amorphous sp²-BN, reaction B-N + HF → B-F + H-N of one molecule with one B-N bond, at one 1.46 Å bond picked as typical, with the attacked B bonded to 3 N, and the leaving N to 3 B at angles of 121° and 129° to the bond
functional: r2SCAN+rVV10
remark: not checked against measurements; the glass is a bond-switching model
energy of the molecular precursor state relative to the gas-phase molecule plus the empty glass: -0.56 eV

an adlayer of BH on Ru(10-11), 0.93 nm² cell
functional: optB88-vdW//rev-vdW-DF2
remark: lies above a mixture of thinner and denser layers in rev-vdW-DF2
ΔE_f per adsorbate at 19.4 nm^-2 vs. BH₃(g) and H₂(g), mean: -1.59 eV

OH/H-terminated Ge(100)-(2×1), one of each per dimer, with all OH groups on the same side of the dimer row, reaction O-H* + SiMe3(NMe2) → O-SiMe3* + HNMe2 (first ligand exchange), 1.28 nm² cell
functional: ωB97M-V//r2SCAN+rVV10 with a CCSD(T) cluster correction
remark: r2SCAN+rVV10 missed its lab check on barriers
ΔE‡ (from the adsorbed state): 0.69 eV
transition-state energy relative to the separated reactants: -0.12 eV
reverse reaction barrier relative to the adsorbed product state: 1.19 eV
maximum uphill energy along the full pathway through desorption, from any state to any later one: 0.69 eV

one adsorbed Rh atom at an A-type step (square microfacet) of Rh(111) with an alternating Rh–Si step edge
functional: transition-state theory on r2SCAN+rVV10 with PBEsol's prefactor
remark: this method missed its lab check on barriers; the adatom is metastable, as it's lower once it enters or rearranges the surface; the slab's magnetism may be an artefact; the added element's arrangement is assumed; the prefactor is assumed, and may be tenfold off; only a scale, as the barrier is under 3 kT
step-down rate per path via exchange with a step-edge atom at 25 °C: 1.5e+11 s⁻¹
step-down rate per path via exchange with a step-edge atom at 100 °C: 2.5e+11 s⁻¹
step-down rate per path via exchange with a step-edge atom at 250 °C: 4.6e+11 s⁻¹
step-down rate per path via exchange with a step-edge atom at 400 °C: 6.5e+11 s⁻¹

amorphous 2:1:2 indium-gallium-zinc oxide, O atom (neighbours Ga at 1.91 Å (which has 5 O), Zn at 1.92 Å (4 O), In at 2.06 Å (5 O); 2.33 Å from the defect) at interstitial H (charge 0; as H on metal; nearest metals Zn at 1.7 Å, Zn at 1.8 Å, In at 2.9 Å, In at 3.3 Å and In at 3.5 Å)
functional: LAK on r2SCAN geometries
remark: a learned potential made the glass; the structure isn't a minimum in HSE06; this form is never the stable one in HSE06
¹⁷O isotropic hyperfine coupling constant: -53.4 MHz
smallest-magnitude ¹⁷O A-tensor principal component: -32.4 MHz
¹⁷O hyperfine tensor eigenvalue of second-largest magnitude: -32.9 MHz
principal ¹⁷O hyperfine coupling constant of largest magnitude: -94.9 MHz

gas-phase dissociative electron attachment e⁻ + GaEtCl → GaCl + C2H5⁻
functional: PBE0-D3(BJ)//ωB97X-D3(BJ)
remark: not checked against measurements
thermodynamic threshold (T = 0 K): 1.11 eV

Si, C_Si-Nᵢ complex, charge 0, C1 symmetry, local vibrational mode: the 2nd highest of 5
functional: HSE06 at r2SCAN's lattice
harmonic vibrational frequency (64-site supercell, single k-point): 764 cm-1

c-In₂O₃, Coᵢ center, in the growth that favours it most, with chemical potentials relative to the elements of 0 eV for Co
functional: r2SCAN with HSE06 band edges
remark: a lower state may be missing; an unsure finite-size correction; not checked against measurements
defect formation energy ΔH_D,q (q = +4, E_F = E_V): -3.62 eV
defect formation energy ΔH_D,q (q = +3, E_F = E_V): -3.53 eV

amorphous Al₂O₃ film surface with an areal OH density of 7.2/nm², reaction [C8H17S]* + MoO2Cl2 → Cl* + [C8H17S]MoO2Cl at a full inhibitor layer of 1-octanethiol (bound by OctSH + OH* → C8H17S* + H2O; 4.5 per nm²), less one molecule per cell,, 1.11 nm² cell
functional: rev-vdW-DF2//r2SCAN+rVV10
remark: not checked against measurements; one patch of a glass that a learned potential made; the slab has a lower form
reaction energy from the separated reactants to the adsorbed products: -0.67 eV
reaction energy from the separated reactants to the separated products: 0.48 eV

vapor-phase conversion of Rh(CH₂CHCH₂)₃ and Si₂H₆ into RhH(CH₂CHCH₂)₂ and CH₂CHCH₂SiH₂SiH₃ by exchange of ligands
functional: ωB97X-D3(BJ)
Δ_rS(298 K, 1 bar): 45.1 J/(mol K)
zero-point energy correction to the reaction enthalpy: -3.3 kJ mol⁻¹

low quartz (SiO₂), Sn_Si-Oᵢ complex, charge +2, C1 symmetry
functional: r2SCAN meta-GGA
O–O bond length at the defect: 1.225 Å
net integrated spin magnetization: 2 μ_B

gaseous AlCl(OSiMe3)⁺, singlet, rearranged, cation of: chloro(trimethylsiloxo)aluminium
functional: ωB97X-D3(BJ)
interatomic distance d(Al-Cl): 2.022 Å
interatomic distance d(Al-O): 1.686 Å

atomic scandium adsorbed as a layer on Al/Sc-terminated Al₃Sc(111), 1.16 nm² cell
functional: RPBE//rev-vdW-DF2
remark: not checked against measurements; lies above a mixture of thinner and denser layers in rev-vdW-DF2; the program warned about an electronic state
E_form per adsorbate (mean, 3.4 nm⁻², μ_Sc = bulk Sc): 0.27 eV
E_form per adsorbate (mean, 5.2 nm⁻², μ_Sc = bulk Sc): 0.22 eV

the reaction cyclo[C(CHC)CHCHCHCHCH]* → cyclo[C(CC)CHCHCHCHCH]* + H* on Mo(111)
functional: r2SCAN+rVV10//rev-vdW-DF2
remark: the same calculation in rev-vdW-DF2 missed its lab check
forward activation barrier from the adsorbed reactant: 0.95 eV

InGaZnO₄ in the amorphous state, In atom (bonded to 5 O; 3.97 Å from the defect) at an O vacancy holding one H (charge -1; as H on metal; the missing O was bonded to 1 In, 1 Ga and 1 Zn; nearest metals In at 1.9 Å, Ga at 2.1 Å, Zn at 2.1 Å, Ga at 2.8 Å and Ga at 3.2 Å)
functional: r2SCAN meta-GGA
remark: not checked against measurements; a learned potential made the glass; it may ionize in a larger cell; metals trap two of the electrons, and in HSE06 such forms are almost never as stable as charge +1; without the cell's charged background, about 0.2 eV higher per unit of positive charge; with the core hole its sign may differ
In 1s binding energy shift in the initial-state approximation, relative to the In mean in the pristine film: 0.19 eV
ΔE_B(In 1s, initial state) with respect to the same site in the defect-free cell: -0.08 eV

beta-Ga₂O₃, Hᵢ-Oᵢ complex, in its lowest form at each charge
functional: DD-r2SCAN
remark: not checked against measurements
relaxation volume in charge state +1 with the Fermi level at the valence band maximum: 10.5 Å^3
ΔV_rel (q = +1, E_F = E_C): 17.7 Å^3
biaxial strain coefficient of the formation energy ((001) plane, tensile strain positive) in charge state +1, Fermi energy at the valence-band maximum: -187 meV/%
dE^f/dε under [100] uniaxial tension, charge state +1, E_F = E_V: -19 meV/%